Computed values

formula  space group  case  theory  remark  result
Ag1 Au1 F6 Ni1  No. 163  -  r2SCAN+U  -  field gradient Vzz (Au) 1.48 ×10²¹ V/m²; field gradient's asymmetry (Au) 0.00; quadrupole coupling size (Au) 19.6 MHz; highest NQR line (Au) 9.78 MHz
amorphous Ge7Se73Te20  -  -  r²SCAN  -  static dielectric constant 11.486
Ag2 Cl8 K1 Mn1  No. 2  -  r2SCAN+U+rVV10 shifted to the HSE06 gap  -  direct absorption at 589 nm 29 per μm
BaMg2Sn2  P4/nmm  electrons  r2SCAN + SOC  The undoped crystal's own electrons and holes change the coefficient by 10 μV/K or more up to 10²⁰ per cm³ at 300 K, up to 10²⁰ at 600 K and up to 10²¹ at 900 K, and the second set's often at heavier doping and lower temperature too. Those values, of which some even have their sign reversed, hang on the overlap, and on giving electrons and holes the same relaxation time. r2SCAN can close a real gap. HSE06 gives these bands no gap  Seebeck coefficient at 600 K (doping 1e+18 per cm³) 3 μV/K; Seebeck coefficient at 600 K (doping 1e+19 per cm³) 3 μV/K; Seebeck coefficient at 600 K (doping 1e+20 per cm³) 3 μV/K
Am1 O6 Os1 Ra2  No. 225  189Os nuclear gamma resonance (NGR) spectrum  r²SCAN  -  quadrupole coupling (Os) 5.00 mm/s; field gradient Vzz (Os) 7.02 ×10²¹ V/m²; field gradient's asymmetry (Os) 0.00
Cs1 F6 Hg1 In1  No. 74  -  r²SCAN  -  quadrupole coupling size (Hg) 214 MHz; highest NQR line (Hg) 112 MHz
Ag1 Pd6 Rh1  No. 12  -  r²SCAN  -  spin wave stiffness 701 meV Å²; exchange stiffness 8.2 pJ/m
Ag1 La3 O6  No. 10  free holes  HSE06 + SOC  -  highest power factor over relaxation time (300 K) 8.8 ×10¹⁰ W/(m K² s); highest power factor over relaxation time (600 K) 17 ×10¹⁰ W/(m K² s); highest power factor over relaxation time (900 K) 20 ×10¹⁰ W/(m K² s)
beta-Ga2O3  C2/m  Ge on Ga's site next to a vacancy of O  HSE  Ge_Ga–v_O(+3) is lower with its parts further apart  transition level above valence band (+3/+1) 2.16 eV; transition level below conduction band (+3/+1) 2.03 eV
N2 O3 Zr3  No. 63  missing oxygen atom, 8f site at (0, 0.04, 0.12), most favorable growth conditions for the defect  r2SCAN with HSE06 band edges  further charges may be stable  formation energy with Fermi level at valence band top (charge +1) -0.49 eV
Cr1 Hf1 Si1  No. 62  -  r2SCAN + SOC  -  orbital moments (spins along a, Si) -0.002 μB; orbital moments (spins along c, Hf) -0.020 μB; orbital moments (spins along c, Si) 0.002 μB
Hf1 O4 Zr1  No. 65  titanium substituting for zirconium  DD-RSH-CAM  this method failed its lab check on such levels  transition level below conduction band (-1/-2) 0.61 eV
Ca2 La3 N4  No. 12  -  r²SCAN  -  energy of formation -1.30 eV per atom
BaAuSe3  P21/m  holes  r2SCAN + SOC  The undoped crystal's own electrons and holes change the coefficient by 10 μV/K or more up to 10²¹ per cm³ at 300 K, up to 10²¹ at 600 K and up to 10²¹ at 900 K, and the second set's often at heavier doping and lower temperature too. Those values, of which some even have their sign reversed, hang on the overlap, and on giving electrons and holes the same relaxation time. r2SCAN can close a real gap. HSE06 gives these bands no gap  Seebeck coefficient at 900 K (doping 1e+21 per cm³) -12 μV/K
Ca2 La1 Ni6 Pt3  No. 166  -  r2SCAN + SOC  -  orbital moments (spins along a, Ni) 0.029 μB
Ir1 Mn1 S3  No. 148  -  r²SCAN  -  quadrupole coupling size (Ir) 74.1 MHz; highest NQR line (Ir) 37.0 MHz
Nb1 Ni1 Rh1 Ru1  No. 47  -  r²SCAN  -  elastic constant (C44) 172 GPa; elastic constant (C55) 168 GPa; elastic constant (C66) 172 GPa
Nb2S3  C2/m  -  r²SCAN  -  elastic constant (C15) -4.1 GPa
Mn1 P2 Rh1  No. 26  -  r2SCAN + SOC  -  magnetic anisotropy constant 0.26 MJ/m³; magnetic anisotropy energy 0.086 meV per magnetic atom
As2 Fe3 O16  No. 2  -  r2SCAN+U  -  volume 12.3 Å³ per atom
Ag1 In4 Ir1  No. 140  193Ir nuclear gamma resonance (NGR) spectrum  r²SCAN  -  quadrupole splitting (Ir) 0.46 mm/s; field gradient Vzz (Ir) 2.99 ×10²¹ V/m²; field gradient's asymmetry (Ir) 0.00
La2Co2PdP4  P-4m2  -  r2SCAN + SOC  -  magnetic anisotropy constant -0.15 MJ/m³; magnetic anisotropy energy -0.074 meV per magnetic atom
B6 Ge2 O16 Sr3  No. 2  antimony substituting for germanium, in the growth regime where the defect forms most readily  r2SCAN with HSE06 band edges  -  formation energy with Fermi level in mid gap 2.09 eV
ScMn3Si2  P6/mmm  -  r2SCAN + SOC  -  orbital moments (spins along c, Mn) 0.013 μB; orbital moments (spins along [120], Mn) 0.015 μB